Ni(CH2CHCH2)Cp adsorbed on Ni-terminated δ-Ni2Si(100) (axes b < a < c) | rev-vdW-DF2 (remark: this method missed its lab check on binding energies) | harmonic free energy of adsorption at 10 Pa (200 °C) -1.83 eV | harmonic free energy of adsorption at 10 Pa (300 °C) -1.53 eV | harmonic free energy of adsorption at 10 Pa (400 °C) -1.23 eV
HI adsorbed on Al-terminated Al3Ta(110) | rev-vdW-DF2 (remark: this method missed its lab check on binding energies; some starts fell apart, so it may be short-lived) | harmonic free energy of adsorption at 10 Pa (200 °C) 0.72 eV | harmonic free energy of adsorption at 10 Pa (300 °C) 0.93 eV | harmonic free energy of adsorption at 10 Pa (400 °C) 1.13 eV
AlF adsorbate on Ru(0001) | rev-vdW-DF2 (remark: this method missed its lab check on binding energies) | harmonic free energy of adsorption at 10 Pa (200 °C) -1.76 eV | harmonic free energy of adsorption at 10 Pa (300 °C) -1.53 eV | harmonic free energy of adsorption at 10 Pa (400 °C) -1.31 eV
CpH adsorbed on Si-terminated hexagonal MoSi2(10-11) | rev-vdW-DF2 (remark: this method missed its lab check on binding energies) | harmonic free energy of adsorption at 10 Pa (200 °C) 0.05 eV | harmonic free energy of adsorption at 10 Pa (300 °C) 0.32 eV | harmonic free energy of adsorption at 10 Pa (400 °C) 0.59 eV
SiHCl3 adsorbate on Mo(110) | optB88-vdW//rev-vdW-DF2 (remark: the same calculation in rev-vdW-DF2 missed its lab check on binding energies; some starts fell apart, so it may be short-lived) | harmonic free energy of adsorption at 10 Pa (200 °C) 0.56 eV | harmonic free energy of adsorption at 10 Pa (300 °C) 0.80 eV | harmonic free energy of adsorption at 10 Pa (400 °C) 1.04 eV
C2H6 adsorbed on Si-terminated C54-TiSi2(111) | r2SCAN+rVV10//rev-vdW-DF2 (remark: the same calculation in rev-vdW-DF2 missed its lab check on binding energies) | harmonic free energy of adsorption at 10 Pa (200 °C) 0.73 eV | harmonic free energy of adsorption at 10 Pa (300 °C) 0.91 eV | harmonic free energy of adsorption at 10 Pa (400 °C) 1.09 eV
CHCF adsorbed on Ir(111) | RPBE//rev-vdW-DF2 (remark: the same calculation in rev-vdW-DF2 missed its lab check on binding energies) | harmonic free energy of adsorption at 10 Pa (200 °C) -1.63 eV | harmonic free energy of adsorption at 10 Pa (300 °C) -1.36 eV | harmonic free energy of adsorption at 10 Pa (400 °C) -1.10 eV
SiF3N(CH3)2(ads) on CoSi2(111) with Si termination | rev-vdW-DF2 (remark: this method missed its lab check on binding energies) | harmonic free energy of adsorption at 10 Pa (200 °C) 0.80 eV | harmonic free energy of adsorption at 10 Pa (300 °C) 1.06 eV | harmonic free energy of adsorption at 10 Pa (400 °C) 1.32 eV
TiI3 bound to the Si-terminated (210) face of TiSi (unit cell with b < c < a) | r2SCAN+rVV10//rev-vdW-DF2 (remark: the same calculation in rev-vdW-DF2 missed its lab check on binding energies) | harmonic free energy of adsorption at 10 Pa (200 °C) -2.21 eV | harmonic free energy of adsorption at 10 Pa (300 °C) -1.92 eV | harmonic free energy of adsorption at 10 Pa (400 °C) -1.63 eV
BF3 adsorbed on Rh(111) | optB88-vdW//rev-vdW-DF2 (remark: the same calculation in rev-vdW-DF2 missed its lab check on binding energies) | harmonic free energy of adsorption at 10 Pa (200 °C) 0.75 eV | harmonic free energy of adsorption at 10 Pa (300 °C) 0.95 eV | harmonic free energy of adsorption at 10 Pa (400 °C) 1.15 eV
Al(Me-amd)Cl2 adsorbed on Al/Co-terminated CoAl(110), Me-amd: N,N'-dimethylacetamidinate | rev-vdW-DF2 (remark: this method missed its lab check on binding energies) | harmonic free energy of adsorption at 10 Pa (200 °C) -0.40 eV | harmonic free energy of adsorption at 10 Pa (300 °C) -0.06 eV | harmonic free energy of adsorption at 10 Pa (400 °C) 0.27 eV
SiF2 adsorbed on RhSi(011) (MnP type, b < a < c setting) with Si termination | optB88-vdW//rev-vdW-DF2 (remark: the same calculation in rev-vdW-DF2 missed its lab check on binding energies) | harmonic free energy of adsorption at 10 Pa (200 °C) -1.12 eV | harmonic free energy of adsorption at 10 Pa (300 °C) -0.87 eV | harmonic free energy of adsorption at 10 Pa (400 °C) -0.62 eV
CH2NH(ads) on TaSi2(10-12) with Si termination | rev-vdW-DF2 (remark: this method missed its lab check on binding energies; the surface itself rearranges) | harmonic free energy of adsorption at 10 Pa (200 °C) -0.67 eV | harmonic free energy of adsorption at 10 Pa (300 °C) -0.39 eV | harmonic free energy of adsorption at 10 Pa (400 °C) -0.12 eV
HI(ads) on the mixed Ni–Si termination of NiSi(010) (unit cell edges b < a < c) | optB88-vdW//rev-vdW-DF2 (remark: the same calculation in rev-vdW-DF2 missed its lab check on binding energies) | harmonic free energy of adsorption at 10 Pa (200 °C) 0.62 eV | harmonic free energy of adsorption at 10 Pa (300 °C) 0.84 eV | harmonic free energy of adsorption at 10 Pa (400 °C) 1.04 eV
Al(Me-amd)(CH3)2 adsorbed on Co(0001), Me-amd: N,N'-dimethylacetamidinate | r2SCAN+rVV10//rev-vdW-DF2 (remark: the same calculation in rev-vdW-DF2 missed its lab check on binding energies) | harmonic free energy of adsorption at 10 Pa (200 °C) -0.24 eV | harmonic free energy of adsorption at 10 Pa (300 °C) 0.10 eV | harmonic free energy of adsorption at 10 Pa (400 °C) 0.44 eV
AlHCl2 adsorbate on Ni(111) | r2SCAN+rVV10//rev-vdW-DF2 (remark: the same calculation in rev-vdW-DF2 missed its lab check on binding energies; some starts fell apart, so it may be short-lived) | harmonic free energy of adsorption at 10 Pa (200 °C) -0.89 eV | harmonic free energy of adsorption at 10 Pa (300 °C) -0.64 eV | harmonic free energy of adsorption at 10 Pa (400 °C) -0.40 eV
HN(CH3)2 adsorbed on Hf/N-terminated HfN(100) | optB88-vdW//rev-vdW-DF2 (remark: the same calculation in rev-vdW-DF2 missed its lab check on binding energies; the program warned about an electronic state) | harmonic free energy of adsorption at 10 Pa (200 °C) -0.02 eV | harmonic free energy of adsorption at 10 Pa (300 °C) 0.23 eV | harmonic free energy of adsorption at 10 Pa (400 °C) 0.48 eV
TiI3 adsorbed on TiN(100) exposing both N and Ti atoms | r2SCAN+rVV10//rev-vdW-DF2 (remark: the same calculation in rev-vdW-DF2 missed its lab check on binding energies) | harmonic free energy of adsorption at 10 Pa (200 °C) -2.39 eV | harmonic free energy of adsorption at 10 Pa (300 °C) -2.10 eV | harmonic free energy of adsorption at 10 Pa (400 °C) -1.82 eV
Cu(hfac)2 adsorbed on Al-terminated θ-CuAl2(001), hfac: hexafluoroacetylacetonate | r2SCAN+rVV10//rev-vdW-DF2 (remark: the same calculation in rev-vdW-DF2 missed its lab check on binding energies) | harmonic free energy of adsorption at 10 Pa (200 °C) -4.98 eV | harmonic free energy of adsorption at 10 Pa (300 °C) -4.66 eV | harmonic free energy of adsorption at 10 Pa (400 °C) -4.33 eV
Al(C2H5)Cl2 adsorbed on Al3Sc(111) exposing both Al and Sc atoms | RPBE//rev-vdW-DF2 (remark: the same calculation in rev-vdW-DF2 missed its lab check on binding energies) | harmonic free energy of adsorption at 10 Pa (200 °C) 0.59 eV | harmonic free energy of adsorption at 10 Pa (300 °C) 0.86 eV | harmonic free energy of adsorption at 10 Pa (400 °C) 1.12 eV
SiO adsorbate on the silicon-terminated (112) face of tetragonal-phase WSi2 | rev-vdW-DF2 (remark: this method missed its lab check on binding energies) | harmonic free energy of adsorption at 10 Pa (200 °C) -1.23 eV | harmonic free energy of adsorption at 10 Pa (300 °C) -0.98 eV | harmonic free energy of adsorption at 10 Pa (400 °C) -0.74 eV
BH2OH adsorbed on W(110) | rev-vdW-DF2 (remark: this method missed its lab check on binding energies) | harmonic free energy of adsorption at 10 Pa (200 °C) -1.05 eV | harmonic free energy of adsorption at 10 Pa (300 °C) -0.77 eV | harmonic free energy of adsorption at 10 Pa (400 °C) -0.50 eV
CH3Br(ads) on NbSi2(10-12) with Si termination | r2SCAN+rVV10//rev-vdW-DF2 (remark: the same calculation in rev-vdW-DF2 missed its lab check on binding energies) | harmonic free energy of adsorption at 10 Pa (200 °C) 0.57 eV | harmonic free energy of adsorption at 10 Pa (300 °C) 0.78 eV | harmonic free energy of adsorption at 10 Pa (400 °C) 1.00 eV
CH3F adsorbed on Ru/Si-terminated CsCl-type RuSi(110) | optB88-vdW//rev-vdW-DF2 (remark: the same calculation in rev-vdW-DF2 missed its lab check on binding energies) | harmonic free energy of adsorption at 10 Pa (200 °C) 0.74 eV | harmonic free energy of adsorption at 10 Pa (300 °C) 0.93 eV | harmonic free energy of adsorption at 10 Pa (400 °C) 1.12 eV
AlH2Cp adsorbed on Al/Rh-terminated RhAl(110) | r2SCAN+rVV10//rev-vdW-DF2 (remark: the same calculation in rev-vdW-DF2 missed its lab check on binding energies; some starts fell apart, so it may be short-lived) | harmonic free energy of adsorption at 10 Pa (200 °C) -2.36 eV | harmonic free energy of adsorption at 10 Pa (300 °C) -2.06 eV | harmonic free energy of adsorption at 10 Pa (400 °C) -1.76 eV
IrCl(CO)3 adsorbed on Al/Ir-terminated IrAl(110) | r2SCAN+rVV10//rev-vdW-DF2 (remark: the same calculation in rev-vdW-DF2 missed its lab check on binding energies; some starts fell apart, so it may be short-lived) | harmonic free energy of adsorption at 10 Pa (200 °C) -2.01 eV | harmonic free energy of adsorption at 10 Pa (300 °C) -1.71 eV | harmonic free energy of adsorption at 10 Pa (400 °C) -1.40 eV
RuF5 adsorbed on Al-terminated RuAl(100) | RPBE//rev-vdW-DF2 (remark: the same calculation in rev-vdW-DF2 missed its lab check on binding energies) | harmonic free energy of adsorption at 10 Pa (200 °C) -6.30 eV | harmonic free energy of adsorption at 10 Pa (300 °C) -6.01 eV | harmonic free energy of adsorption at 10 Pa (400 °C) -5.72 eV
adsorbed cyclo[CH(SiCl3)CHCHCHCH] on the Si-terminated NiSi2(111) surface | rev-vdW-DF2 (remark: this method missed its lab check on binding energies) | harmonic free energy of adsorption at 10 Pa (200 °C) 0.02 eV | harmonic free energy of adsorption at 10 Pa (300 °C) 0.32 eV | harmonic free energy of adsorption at 10 Pa (400 °C) 0.63 eV
CH3 adsorbate on γ-phase TiAl(110) with Al termination | rev-vdW-DF2 (remark: this method missed its lab check on binding energies) | harmonic free energy of adsorption at 10 Pa (200 °C) -0.74 eV | harmonic free energy of adsorption at 10 Pa (300 °C) -0.52 eV | harmonic free energy of adsorption at 10 Pa (400 °C) -0.31 eV
Mo/N-terminated β-Mo2N(001) with adsorbed CH3F | optB88-vdW//rev-vdW-DF2 (remark: the same calculation in rev-vdW-DF2 missed its lab check on binding energies) | harmonic free energy of adsorption at 10 Pa (200 °C) 0.54 eV | harmonic free energy of adsorption at 10 Pa (300 °C) 0.75 eV | harmonic free energy of adsorption at 10 Pa (400 °C) 0.96 eV
SiH3N(C(CH3)(NCH3))(CH3) adsorbed on Co/Si-terminated CoSi(100) | rev-vdW-DF2 (remark: this method missed its lab check on binding energies; some starts fell apart, so it may be short-lived) | harmonic free energy of adsorption at 10 Pa (200 °C) -1.11 eV | harmonic free energy of adsorption at 10 Pa (300 °C) -0.78 eV | harmonic free energy of adsorption at 10 Pa (400 °C) -0.45 eV
SiH3Cl(ads) on Mo5Si3(110) with Si termination | r2SCAN+rVV10//rev-vdW-DF2 (remark: the same calculation in rev-vdW-DF2 missed its lab check on binding energies) | harmonic free energy of adsorption at 10 Pa (200 °C) -0.24 eV | harmonic free energy of adsorption at 10 Pa (300 °C) 0.01 eV | harmonic free energy of adsorption at 10 Pa (400 °C) 0.25 eV